Computed values

formula, case, theory, remark, harmonic wavenumber [cm-1]
OH-terminated α-cristobalite SiO2(101) with 4.9 single Si-OH groups per nm², "band of the Si-O stretch of OH bonded to Si (mixed with the motion of the slab's own bonds; the lower in wavenumber of 2 such; one mode per cell) at the reacting site after the step O-SiMe3* + AlMe2(OiPr) → O-AlMe(OiPr)* + SiMe4 (earlier: SiMe3(NMe2) binds at O-H and loses NMe2 as HNMe2), cell area 1.6 nm²", rev-vdW-DF2, such values missed their lab check in r2SCAN+rVV10; the product may have lower forms, 888